Computed values

r2SCAN on HSE06 geometries predicts that the (N(i) + Mn(Ga)) complex in wurtzite GaN [P6_3mc] (charge 0, spin 5/2, about C1 symmetry, nucleus: Ga with 4 N at 1.93 to 1.96 Å, 3.1 Å from the atom with the most spin) (remark: a state with opposed spins is lower; not HSE06's ground state) has a ⁶⁹Ga quadrupole coupling constant of 6.18 MHz and a N↑ − N↓ in the atom's Voronoi cell of 0.007 electrons.
DFT-HSE06 predicts that Ca on Ga's site in beta-Ga2O3 [C2/m] (charge +1, spin 1, on the Ga site with 6 O at a mean 2.00 Å, about C1 symmetry, nucleus: Ga with 4 O at 1.81 to 1.91 Å, 1.91 Å from the atom with the most spin) has a ⁶⁹Ga quadrupole coupling constant of 37.7 MHz, an asymmetry parameter of the electric-field-gradient (EFG) tensor of 0.18, a N↑ − N↓ in the atom's Voronoi cell of -0.005 electrons, a net s-electron spin within the atom's projector augmented-wave sphere of -0.004 electrons, a p-projected spin magnetization within the atom's PAW sphere of -0.009 electrons and an integrated d spin density inside the atomic PAW sphere of 0.005 electrons.